First-principles data

Q: What does DFT (r2SCAN) give for a Ga atom (bonded to 4 O at 1.83 to 1.86 Å) in amorphous 1:3:6 indium-gallium-zinc oxide (pristine structure from quench run 4) (remark: such values missed their lab check; a learned potential made the glass)?
A: The ⁷¹Ga quadrupolar coupling constant C_Q is 18.0 MHz and the electric-field-gradient (EFG) asymmetry η is 0.43.

Q: What does scalar-relativistic PBE0 give for a single gas-phase pair of neutral Zn atoms (lowest electronic state obtained, classical binary collision, repulsive part of the potential only, energy in the centre-of-mass frame) (remark: not checked against measurements)?
A: The momentum transfer cross-section σ_mt at a collision energy of 100 eV is 3.64 Å², the momentum transfer cross-section σ_mt at a collision energy of 300 eV is 2.29 Å², the momentum transfer cross-section σ_mt at a collision energy of 1000 eV is 1.22 Å² and the momentum transfer cross-section σ_mt at a collision energy of 3000 eV is 0.615 Å².

Task: estimate the transition-state theory on HSE06-D3(BJ)//r²SCAN+rVV10 result for the etch step (*Ge)SiH2F + H2O(g) → *GeH + SiH2F(OH)(g) (H2O breaking the last Si-Ge back bond) on H-terminated Ge(111) (one H per surface Ge atom) (1.25 nm² surface cell) (remark: r2SCAN+rVV10 missed its lab check on barriers).
Answer: log₁₀ of the barrier-crossing rate (s⁻¹ per free site) from the gas phase at 25 °C and 1 Torr -13.1, log₁₀ of the barrier-crossing rate (s⁻¹ per free site) from the gas phase at 250 °C and 1 Torr -6.9, log₁₀ of the barrier-crossing rate (s⁻¹ per free site) from the gas phase at 600 °C and 1 Torr -3.5, common logarithm of the rate coefficient in s⁻¹ for crossing the barrier from the adsorbed state at 25 °C -5.6 and common logarithm of the rate coefficient in s⁻¹ for crossing the barrier from the adsorbed state at 250 °C 1.9

Task: estimate the DFT (r2SCAN) result for the 13 O atoms (those within 4 Å of the defect) at an O vacancy (charge 0; the missing O was bonded to 1 In and 2 Ga; nearest metals Ga at 1.5 Å, Ga at 1.7 Å, In at 2.4 Å, In at 3.2 Å and Ga at 3.6 Å) in InGaZnO₄ quenched into the amorphous state at 3 K ps⁻¹ (remark: not checked against measurements; a learned potential made the glass).
Answer: site-averaged initial-state O 1s CLBE shift relative to the same sites without the defect -0.02 eV

Task: estimate the PBEsol ΔSCF on r²SCAN geometries result for interstitial Ir in beta-Si3N4 in P63/m (charge -1, atom: Si with 4 N at 1.76 to 1.86 Å and 1 Ir at 2.29 Å, 2.3 Å from the defect) (remark: such values missed their lab check; the frozen core may make Si's shifts 10 to 20% too large).
Answer: Si 2p core-electron binding energy shift (ΔCEBE) relative to the pristine lattice -0.86 eV

Q: What does DFT (PBEsol) give for the band of the symmetric N-H stretch of NH2 bonded to Si (4 modes per cell) on Si(100)-2×1 saturated with one NH₂ and one H per dimer (NH₂ groups aligned on one side of the row) (cell area 1.2 nm²) (remark: not checked against measurements; rough, from few k-points)?
A: The IR band intensity per simulation cell (sum over both field directions parallel to the surface) is 31 km/mol.

Q: What does scalar-relativistic LDA give for a two-atom system of uncharged Fe and Y in free space (lowest-energy state found, with respect to the isolated atoms) (remark: not checked against measurements)?
A: The interaction energy at a separation of 0.25 Å is 10334.6 eV, the interaction energy at a separation of 0.3 Å is 6822.0 eV, the interaction energy at a separation of 0.35 Å is 4522.2 eV, the interaction energy at a separation of 0.4 Å is 3129.5 eV, the interaction energy at a separation of 0.45 Å is 2245.3 eV and the interaction energy at a separation of 0.5 Å is 1639.6 eV.

Task: estimate the HSE06+rVV10 on r²SCAN+rVV10 geometries result for one Ru atom on free-standing monolayer 1H-WS2 with one S vacancy in the upper face (remark: not checked against measurements).
Answer: E_b(top→bottom) through the sheet, referenced to the landing site 5.25 eV and energy barrier for penetration through the sheet from below, measured from the landing site 2.84 eV

Q: What does DFT (PBEsol) give for polar Pca2₁ ZrO₂ containing Ca on 9.38% of cation sites together with compensating O-site vacancies on 4.69% of O sites (stress-free, Zr₂₉Ca₃O₆₁ SQS supercell, one configuration) (remark: the polar phase is strongly distorted)?
A: The mean static k value at fixed strain is 28.8, the clamped static relative permittivity along a (long axis) is 25.8, the static dielectric tensor component ε_22 at constant strain is 27.8 and the ε_33^S (static, polar axis c) is 32.8.

Q: What does binary-encounter-Bethe (BEB) theory on Hartree-Fock orbitals with an ωB97M-V threshold give for gaseous GaCl(PH3) (name: chloro(phosphine)gallium) (remark: not checked against measurements)?
A: The maximum total EI cross section is 11.4 Å² and the electron ionization (EI) cross-section peak energy is 64 eV.

Task: estimate the ωB97M-V/SMD//B3LYP-D4 result for the aqueous cleavage of the Si-O bond of Si(CH3)2(OSi(CH3)3)-OSi(CH3)3 by acid hydrolysis with H3O⁺ (extra explicit H2O: 3, etchant: 1 mol/L, pathway: direct, no adduct) (remark: this method missed its lab check; probably too high, as the hydronium must stay beside the bond).
Answer: ΔG_RC relative to isolated reactants (T = 25 °C) 26.4 kJ mol⁻¹ and G(product complex) − G(separated reactants) at 25 °C 38.9 kJ mol⁻¹

Q: What does optB88-vdW//rev-vdW-DF2 give for the reaction iPr-amd* → CH3CH(CH3)NC(CH2)NCH(CH3)CH3* + H* on Ni/Si-terminated NiSi(111) (iPr-amd: N,N'-diisopropylacetamidinate) (remark: not checked against measurements)?
A: The reaction energy at infinite separation of the adsorbed species is 0.18 eV.

Task: estimate the PBE0-D3(BJ) on r²SCAN+rVV10 geometries result for the reaction Ta-O + H2O → Ta-OH + H-O of one molecule with one Ta-O bond in Ta₂O₅ glass (single reaction site picked for a low TS: breaking bond 2.06 Å, first shell of attacked Ta 5 O, first shell of leaving O 2 Ta, angle at leaving atom 139°) (remark: barely checked against measurements; a learned potential made the glass; other bonds change too; probably about 0.2 eV too low, to judge by coupled cluster on molecules; the search is unsure in glasses with a metal; includes the molecule's move from another atom, where it may react more easily; the attacked bond doesn't fully break).
Answer: barrier to reaction from the molecule's energetically most favourable state beside the bond 0.43 eV

Task: estimate the harmonic transition-state theory on r²SCAN+rVV10//rev-vdW-DF2 result for the reaction MoF6* → MoF5* + F* on Mo(110) precovered with 5.3 CH3 per nm² (1.12 nm² cell) (remark: the same calculation in rev-vdW-DF2 missed its lab check on clean surfaces' barriers; the barrier may be too high, as the path starts above the reactants' lowest state; may be too fast, as any rise to the separated fragments isn't counted).
Answer: log₁₀ of the forward rate constant k_f (s⁻¹) at 200 °C 9.7, log₁₀ of the forward rate constant k_f (s⁻¹) at 300 °C 10.3, log₁₀ of the forward rate constant k_f (s⁻¹) at 400 °C 10.7 and log₁₀ of the reaction probability per gas-surface collision at 300 °C, without blocking by the layer 0.0

Task: estimate the HSE06 on r²SCAN geometries result for Mo-doped In₂O₃ (Ia-3, 6.25% of In sites substituted, 1.9×10²¹ cm⁻³) (dopants: neutral and periodic, site neighbors: 6 O, lattice: undoped r2SCAN, site symmetry: -3, SOC: off) (remark: not checked against measurements; another form is close in energy, and other methods may prefer it).
Answer: VBM energy of the doped crystal relative to the pristine VBM, after alignment at the host cores -0.046 eV, VBM spectral weight 85 %, Mo share of the VB edge 0.5 % and minority-spin VBM minus majority-spin VBM 0.036 eV

Q: What does r²SCAN on r²SCAN+rVV10 geometries give for a C atom (bonded to 3 H and C; one of 3 alike) of intact adsorbed AlEt3 on amorphous SiO2 with 4.1 OH per nm² (coverage 0.69 per nm²) (remark: one small patch, and a learned potential made the glass; the surface is metastable, as it has a lower form; at best metastable, as a reacted form is lower)?
A: The Bader atomic charge q(C) in the electronic ground state is 0.01 e, the final-state Bader charge of C, including the core-hole charge is -1.08 e, the increase in the adsorbate's Bader electron population with the core hole (an overestimate of the charge transfer) is 0.05 and the CLS_max − CLS_min for C 1s over like atoms (initial state) is 0.28 eV.